Computed values

crystal & space group & case & theory & remark & result \\
\hline
homogeneous gas reaction in which MoO$_2$Cl$_2$ and AlH$_3$ swap ligands to yield MoH(O)$_2$Cl and AlH$_2$Cl & - & - & ωB97X-D3(BJ) & - & Mo-H distance (new bond in the first product) 1.70 Å; Mo-H Mayer bond order (new bond in the first product) 0.93; Hirshfeld charge on the Mo in the first product 0.86 e; Al-Cl distance (new bond in the second product) 2.10 Å; Al-Cl Mayer bond order (new bond in the second product) 1.18; Hirshfeld charge on the Al in the second product 0.52 e \\
the reaction SiH3Br* → SiH2Br* + H* on Si-terminated tetragonal MoSi2(112) & - & - & r2SCAN+rVV10//rev-vdW-DF2 & not checked against measurements & reaction energy (each species adsorbed separately) -1.24 eV \\
O-site vacancy in amorphous quaternary In–Ga–Zn–O, In:Ga:Zn = 1:2:1 & - & 171-atom sample no. 3 & DD-PBE0 + transition-state theory with r2SCAN prefactors & a learned potential made the glass; not checked against measurements; the highest saddle's energy is only estimated; corrected for the glass's own relaxation & log10 of the defect's diffusivity in cm²/s (at 100 °C, Fermi level at the conduction band minimum, with trapping at charge 0) -33.8; log10 of the defect's diffusivity in cm²/s (at 200 °C, Fermi level at the conduction band minimum, with trapping at charge 0) -26.9; log10 of the defect's diffusivity in cm²/s (at 300 °C, Fermi level at the conduction band minimum, with trapping at charge 0) -22.5; log10 of the defect's diffusivity in cm²/s (at 400 °C, Fermi level at the conduction band minimum, with trapping at charge 0) -19.4 \\
methylated a-SiO$_2$ (SiOCH model) with 2.8 Si-CH$_3$ and 1.4 OH per nm² & - & reaction O-H* + SiMe2(NMe2)2 → O-SiMe2(NMe2)* + HNMe2 (SiMe2(NMe2)2 = bis(dimethylamino)dimethylsilane), 1.45 nm² cell, gas at 10 Pa & transition-state theory on r2SCAN+rVV10 & this method missed its lab check on sticking probabilities; one patch of a glass that a learned potential made; the slab may have a lower form & log10 of the net rate per site in s⁻¹, ignoring competing reactions (150 °C) -0.7; log10 of the net rate per site in s⁻¹, ignoring competing reactions (250 °C) -1.2; log10 of the net rate per site in s⁻¹, ignoring competing reactions (350 °C) -1.5; log10 of the net rate per site in s⁻¹, ignoring competing reactions (450 °C) -1.7 \\
gaseous InOF⁻ & - & doublet, anion of: fluorooxoindium & ωB97X-D3(BJ) & - & In-O distance 1.964 Å; In-F distance 2.073 Å; F-In-O angle 118 degrees \\
MgO & - & lead at the magnesium position (PbMg), in its lowest form at each charge & DD-r2SCAN & not checked against measurements & relaxation volume (charge 0) 20.1 Å³; slope of the formation energy with tensile biaxial strain in the (001) plane (charge 0) -318 meV/%; slope of the formation energy with tensile strain under uniaxial stress along [110] (charge 0) -149 meV/% \\
α-BeO & - & phosphorus at the oxygen position (PO), neutral, 1 unpaired electron, 1e20 defects/cm³ & PBEsol (partly with r2SCAN force constants) + T-matrix and Boltzmann transport & the same calculation in r2SCAN missed its lab check; leaves out scattering by the defect's spin or reorientation; the change in the bonds probably reaches beyond the atoms calculated; from a small supercell, whose images affect the defect strongly; rough, as an atom is too loosely held to be harmonic & mean phonon-defect scattering rate from the mass change alone (3 THz) 0.16 ns⁻¹; mean phonon-defect scattering rate from the mass change alone (4 THz) 0.57 ns⁻¹; mean phonon-defect scattering rate from the mass change alone (6 THz) 4.2 ns⁻¹; mean phonon-defect scattering rate from the mass change alone (8 THz) 25 ns⁻¹; mean phonon-defect scattering rate from the mass change alone (12 THz) 36 ns⁻¹; mean phonon-defect scattering rate from the mass change alone (16 THz) 42 ns⁻¹ \\
gas-phase dissociative ionization e⁻ + Al(OEt) → Al + OEt⁺ (rearranged) + 2 e⁻ & - & - & PBE0-D3(BJ)//ωB97X-D3(BJ) & not checked against measurements & thermochemical threshold energy at 0 K 11.17 eV \\
the reactant complex of the gas-phase protolysis TaF5 + H2O2 → Ta(OOH)F4 + HF & - & singlet & ωB97X-D3(BJ) & - & entropy at 298 K and 1 bar relative to the separated reactants -151.1 J/(mol K); total Hirshfeld charge on the first reactant's atoms -0.20 e \\
ordered Hf$_{0.5}$Zr$_{0.5}$O$_2$ & Pc & defect pair of fluorine at the oxygen position and tungsten at the hafnium position (FO–WHf), an ordered alloy, in its lowest form at each charge & hybrid DFT (HSE06) & the supercell may bias an open shell's anisotropy; not checked against measurements & change in formation energy at a hydrostatic volume change of -1.5% (charge +1, Fermi level at the valence band top) -41 meV; change in formation energy at a hydrostatic volume change of +1.5% (charge +1, Fermi level at the valence band top) 36 meV; change in formation energy at -2% biaxial strain in the (001) plane (charge +1, Fermi level at the valence band top) -72 meV; change in formation energy at +2% biaxial strain in the (001) plane (charge +1, Fermi level at the valence band top) 56 meV; change in formation energy at -1% strain under uniaxial stress along [100] (charge +1, Fermi level at the valence band top) 1 meV; change in formation energy at +1% strain under uniaxial stress along [100] (charge +1, Fermi level at the valence band top) -2 meV \\
polar orthorhombic (Pca21) ZrO2 with Nd on 12.5% of the cation sites and compensating vacancies on 3.12% of the O sites & - & stress-free, one quasi-random Zr28Nd4O62 cell & r2SCAN+rVV10 & the polar phase is strongly distorted & mean Born effective charge of Nd 4.14 e; mean Born effective charge of Zr 5.34 e; mean Born effective charge of O -2.68 e \\
the gas-phase ion-pair formation e⁻ + TeO2(OH) → TeO(OH)⁺ + O⁻ + e⁻ & - & - & B2GP-PLYP-D3(BJ)//ωB97X-D3(BJ) & not checked against measurements & thermochemical threshold energy at 0 K 9.62 eV \\
a shorted capacitor of tetragonal (P42/nmc) HfO2 (100) between Si-ended CoSi2(001) electrodes & - & 8 cation planes thick, clamped to the polar phase's lattice, pseudocubic indices, fourfold axis in the plane along the polar phase's long axis, fluorite-type CoSi2 strained to fit the film, abrupt single-domain model & r2SCAN+rVV10 & not checked against measurements; the electrode is strained by up to 5.6%; the film's middle turned polar & out-of-plane zero-field polarization of the structure in the film's middle (counted from cubic fluorite) 0.0 μC/cm²; electric displacement field in the film's middle 0.0 μC/cm²; out-of-plane strain in the film's middle (relative to the bulk at the same in-plane lattice) -0.3 % \\
hydroxylated w-ZnO(10$\bar{1}$0) with terminal OH, bridging OH and H$_2$O coverages of 3.0, 3.0 and 3.0 nm⁻² respectively & - & band of the antisymmetric O-H stretch of hydrogen-bonded OH2 bonded to Zn (4 modes per cell), 1.3 nm² cell & r2SCAN+rVV10 & not checked against measurements & infrared intensity (per cell, field normal to the surface) 220 km/mol \\
a-InGaO (In:Ga = 1:2) & - & O atom (bonded to 2 In and 1 Ga; 2.86 Å from the defect) at interstitial H (charge -1; as H on metal; nearest metals In at 1.8 Å, Ga at 1.9 Å, Ga at 3.2 Å, In at 3.3 Å and Ga at 3.7 Å) & LAK on r2SCAN geometries & such values missed their lab check; a learned potential made the glass; usually not the lowest form at this charge & quadrupole coupling C_Q of ¹⁷O 4.80 MHz \\
the gas-phase addition OsO4 + H2 → OsH(O)3(OH) & - & - & ωB97X-D3(BJ) & - & activation entropy at 298 K and 1 bar (from separated reactants, singlet path) -101.9 J/(mol K); zero-point contribution to the activation enthalpy (from separated reactants, singlet path) 10.2 kJ/mol \\
amorphous In-Ga-Zn oxide (In:Ga:Zn = 1:1:4) & - & Ga atom (bonded to 4 O; 3.14 Å from the defect) at an O vacancy holding two H (charge +2; as one H on metal and a hydroxyl; the missing O was bonded to 1 In and 3 Zn; nearest metals Zn at 1.9 Å, Zn at 2.0 Å, Zn at 2.4 Å, In at 2.6 Å and Ga at 3.1 Å) & DFT (r2SCAN) & not checked against measurements; a learned potential made the glass; without the cell's charged background, about 0.2 eV higher per unit of positive charge; with the core hole its sign may differ & initial-state Ga 1s binding-energy shift (relative to its element's mean in the defect-free film) 0.52 eV; initial-state Ga 1s binding-energy shift (relative to the same atom without the defect) 0.18 eV \\
clean tungsten (110) surface & - & reaction Ru(EtCp)2 → Ru(EtCp)* + EtCp* (Ru(EtCp)2 = bis(ethylcyclopentadienyl)ruthenium) at a full inhibitor layer of pyridine (bound by pyridine → C5H4N* + ½ H2; 4.7 per nm²), less one molecule per cell,, 1.48 nm² cell & rev-vdW-DF2//r2SCAN+rVV10 & not checked against measurements; a product has no bond to the surface, and might desorb; the inhibitors move aside, over an unknown barrier & reaction energy (from the separated reactants to the adsorbed products) -0.18 eV \\
reaction Ti(CH3CH(CH3)O)4(g) + 2 SiH2Cl2(g) → TiSi2(s) + 4 CH3C(CH3)O(g) + 2 H2(g) + 4 HCl(g) & - & - & rev-vdW-DF2 & this method missed its lab check, putting depositions too far uphill & electronic reaction energy 8.33 eV; reaction free energy with each gas at 1 bar (200 °C) 2.71 eV; reaction free energy with each gas at 1 bar (300 °C) 1.71 eV; reaction free energy with each gas at 1 bar (400 °C) 0.70 eV \\
Ir(CH$_3$NC(CH$_3$)NCH$_2$)(CO)$_2$ on the mixed Al/Ir termination of IrAl(110) & - & - & optB88-vdW//rev-vdW-DF2 & the same calculation in rev-vdW-DF2 missed its lab check & formation energy (against Ir(s), CH4(g), NH3(g), H2O(g) and H2(g)) 6.31 eV \\
(100) HfF$_4$ & - & ligand transfer F* + Si(CH3)4 → CH3* + SiF(CH3)3, which hands CH3 to a top Hf atom (originally bonded to 6 F), 1.52 nm² cell & RPBE//r2SCAN+rVV10 & r2SCAN+rVV10 missed its lab check on barriers & activation barrier (from the adsorbed state) 1.62 eV; transition-state energy (relative to the separated reactants) 2.08 eV; reverse barrier (from the adsorbed products) 1.00 eV; overall barrier (largest rise from any state to a later one, desorption included) 2.08 eV \\
a regular C-C bond near the interface of SiO2 on the polar faces of 4H-SiC (model 4) & - & 1.1 Å into the 4H-SiC from interface 1, the Si face, (0001), of 4H-SiC against SiO2, total charge +1, reaction: among the atoms of C-H-C, a step that breaks C-H and forms C-C and O-H & HISS + transition-state theory with a kT/h prefactor & one path at one site in one model; a more direct path may be much lower; the products have a lower arrangement; not checked against measurements & log10 of the zero-point-corrected reverse rate per second (at 125 °C) -4.7; log10 of the zero-point-corrected reverse rate per second (at 400 °C) 2.7 \\
adsorbate-free Cu(111) & - & C atom (bonded to F, and to 3 Cu of the surface) of intact adsorbed CF, coverage 1.14 per nm² & r2SCAN+rVV10 & - & bond length C-F 1.31 Å; bond length C-Cu (to the surface) 1.91 Å; height above the adsorbate-free surface's top heavy atom 1.3 Å \\
the reaction CH3N* → CH3* + N* on Hf/N-terminated HfN(100) & - & - & RPBE//rev-vdW-DF2 & the program warned about an electronic state & activation barrier from the adsorbed reactant 2.46 eV \\